DFT results

At the PBEsol level, hexagonal Sr3Ca [No. 194] shows a mixing energy relative to Sr and Ca in the P63/mmc structure of 7.816 meV/atom.